First-principles data

HSE06 hybrid DFT predicts that the (10-10) surface of BaZnO2 (space group P3121) (ending in ZnO over ZnO, from the bulk band edges) has a CBM depth below vacuum of 2.12 eV.
r2SCAN meta-GGA predicts that orthorhombic magnesium tin germanide Mg₆Sn₂Ge(001) surface (space group Immm) (Mg₂Sn-terminated, with Mg₂Ge beneath, from the bulk band edges) has a CBM depth below vacuum of 3.71 eV.
HSE06 hybrid DFT predicts that cubic ZrMgF₆(100) surface (terminated by half a plane of F, with MgZrF₄ beneath, from the bulk band edges) has a CBM depth below vacuum of 2.72 eV.
r2SCAN+rVV10 gives monoclinic C₇H₃AgN₂O₆(010) surface (space group P2₁/c) (O-terminated, with ON beneath, from the bulk band edges) a CBM depth below vacuum of 5.12 eV.
r2SCAN meta-GGA predicts that monoclinic sodium gallium sulfide Na₃GaS₃(100) surface (space group P2₁/c) (S-terminated, with Na beneath, from the bulk band edges) has a CBM depth below vacuum of 1.92 eV.
HSE06 hybrid DFT predicts that the (101) surface of Cs2PdI2Br4 (space group I4/mmm) (ending in I over I, from the bulk band edges) has a CBM depth below vacuum of 5.21 eV.
r2SCAN+rVV10 gives defect chalcopyrite Al₂ZnTe₄(110) surface (terminated by half a plane of AlTe₂, with Te beneath, from the bulk band edges) a CBM depth below vacuum of 3.96 eV.
HSE06 hybrid DFT predicts that the (110) surface of PtSnTe (space group P213) (ending in Pt2SnTe over 2 Sn, from the bulk band edges) has a CBM depth below vacuum of 4.40 eV.
r2SCAN meta-GGA gives monoclinic silver bismuth oxide Ag₅BiO₄(101̄) surface (space group P2₁/c) (terminated by half a plane of Ag, with O, O, Ag₂Bi, Ag₂O₄, Ag₂Bi, O, O and 4 Ag beneath, from the bulk band edges) a CBM depth below vacuum of 3.23 eV.
r2SCAN+U predicts that monoclinic scandium chromium fluoride Sc₂CrF₈(221) surface (space group C2/m) (terminated by F (out of CrF₂), with 2 F, Sc (out of ScF) and ScF beneath, from the bulk band edges) has a CBM depth below vacuum of 3.47 eV.
HSE06 hybrid DFT gives the (100) surface of GaAlSb2 (space group P-4m2) (ending in GaSb over AlSb, from the bulk band edges) a CBM depth below vacuum of 3.92 eV.
HSE06 hybrid DFT gives tetragonal mercury cadmium zinc telluride Hg₂Cd₂ZnTe₅(001) surface (space group I4̄m2) (terminated by half a plane of Hg, with Te and Hg beneath, from the bulk band edges) a CBM depth below vacuum of 4.30 eV.